Simulation summary

formula, system, functional, remark, result
"InGaZnO₄ (amorphous, quench rate = 3 K/ps)", "In atom (with a share of the trapped electrons; neighbours O at 2.22, 2.22, 2.25, 2.50 and 2.58 Å; nearest metal In at 2.86 Å; 1.9 Å from the defect) at an O vacancy (charge 0; the missing O was bonded to 2 In and 2 Zn; nearest metals In at 1.9 Å, In at 1.9 Å, Zn at 2.2 Å, Zn at 2.3 Å and Ga at 3.4 Å)", r2SCAN, "such values missed their lab check, which had only other elements; a learned potential made the glass; the sign means little, as η is near 1", ¹¹⁵In quadrupole coupling C_Q (eQV_zz/h) -285 MHz; asymmetry ηQ of the quadrupole coupling tensor 1
non-crystalline In-Ga oxide of metal composition In:Ga = 2:1, "In atom (bonded to 5 O; 2.83 Å from the defect) at an O vacancy (charge +2; the missing O was bonded to 2 In and 1 Ga; nearest metals Ga at 1.9 Å, In at 2.5 Å, In at 2.8 Å, In at 3.2 Å and In at 3.6 Å)", LAK on r2SCAN geometries, "such values missed their lab check, which had only other elements; a learned potential made the glass; includes a lasting rearrangement of the glass", ¹¹⁵In quadrupole coupling C_Q (eQV_zz/h) 195 MHz
non-crystalline In-Zn oxide of metal composition In:Zn = 2:1, "In atom (bonded to 6 O at 2.08 to 2.32 Å), pristine, quenched model 5", LAK on r2SCAN geometries, "such values missed their lab check, which had only other elements; a learned potential made the glass", ¹¹⁵In quadrupole coupling C_Q (eQV_zz/h) -198 MHz
non-crystalline In-Ga oxide of metal composition In:Ga = 1:2, "In atom (bonded to 5 O and 1 H; to 6 O without the defect; 2.10 Å from the defect) at an O vacancy holding one H (charge +1; as H on metal; the missing O was bonded to 2 In and 1 Ga; nearest metals Ga at 1.7 Å, In at 2.1 Å, In at 2.3 Å, Ga at 3.4 Å and Ga at 3.5 Å)", r2SCAN, "such values missed their lab check, which had only other elements; a learned potential made the glass", ¹¹⁵In quadrupole coupling C_Q (eQV_zz/h) 156 MHz; asymmetry ηQ of the quadrupole coupling tensor 0.21
non-crystalline In-Zn oxide of metal composition In:Zn = 1:5, "In atom (bonded to 5 O at 2.02 to 2.25 Å), pristine, quenched model 3", r2SCAN with semicore states, "such values missed their lab check, which had only other elements; a learned potential made the glass", ¹¹⁵In quadrupole coupling C_Q (eQV_zz/h) -188 MHz
a-InGaZnO (In:Ga:Zn = 5:1:6), "In atom (bonded to 6 O; to 5 O without the defect; 2.97 Å from the defect) at an O vacancy (charge +2; the missing O was bonded to 3 In; nearest metals In at 2.1 Å, In at 2.3 Å, In at 2.4 Å, In at 3.0 Å and In at 3.2 Å)", r2SCAN, "such values missed their lab check, which had only other elements; a learned potential made the glass", ¹¹⁵In quadrupole coupling C_Q (eQV_zz/h) -328 MHz; asymmetry ηQ of the quadrupole coupling tensor 0.71
amorphous In-Ga-Zn oxide (In:Ga:Zn = 3:1:2), "In atom (with a share of the trapped electrons; neighbours O at 2.06, 2.15 and 2.16 Å; nearest metal In at 2.87 Å; 1.28 Å from the defect) at an O vacancy with one H 4.0 Å away (charge -1; as H on metal; the missing O was bonded to 2 In and 2 Zn; the metals nearest to the vacant site are In at 1.3 Å, In at 1.7 Å, In at 2.8 Å, Zn at 3.8 Å and Ga at 3.8 Å)", HSE06 on r2SCAN geometries, "such values missed their lab check, which had only other elements; a learned potential made the glass; metals trap two of the electrons, and in HSE06 such forms are almost never as stable as charge +1", ¹¹⁵In quadrupole coupling C_Q (eQV_zz/h) 398 MHz; asymmetry ηQ of the quadrupole coupling tensor 0.53
a-InGaZnO (In:Ga:Zn = 2:3:1), "In atom (bonded to 5 O; to 6 O without the defect; 3.58 Å from the defect) at interstitial H (charge -1; as a hydroxyl; nearest metals Zn at 2.4 Å, Ga at 2.6 Å, In at 2.7 Å, In at 2.8 Å and Ga at 3.0 Å)", r2SCAN, "such values missed their lab check, which had only other elements; a learned potential made the glass; it may ionize in a larger cell; metals trap two of the electrons, and in HSE06 such forms are almost never as stable as charge +1", ¹¹⁵In quadrupole coupling C_Q (eQV_zz/h) -311 MHz; asymmetry ηQ of the quadrupole coupling tensor 0.73